DFT results

Compound  Symmetry  Theory  E above hull [meV per atom]  Cohesive energy per atom [eV per atom]  Volumetric mass density [g cm⁻³]  E_form (SOC) [eV per atom]  expt.
Cu2MnSnTe2S2  C2  DFT-r2SCAN  72  3.50  5.26  -0.408  -
gruzdevite (Cu6Hg3S12Sb4)  -  DFT-r2SCAN  16  3.11  5.66  -0.296  density = 5.88 g/cm³ (gruzdevite, calculated from X-ray cell)